Calculated properties

According to r²SCAN molecular dynamics, a recoiling Sb atom in GaSb (F-43m) (bonded to 4 Ga, 144-atom cell at 0 K, kicked about 3° off [100], 52° from pointing at a bonded neighbour, on a line that passes 2.0 Å from the Ga atom 4.7 Å ahead, one trajectory after a recoil of 13.1 eV) (remark: the atoms were still rearranging at a trajectory's end) has a number of Ga lattice sites left unoccupied of 0.00, a number of Sb lattice sites left unoccupied of 0.00, a number of surviving interstitials, off-site atoms and antisites of 2, a number of same-species replacements of 1 and a final displacement of the primary knock-on atom of 2.4 Å.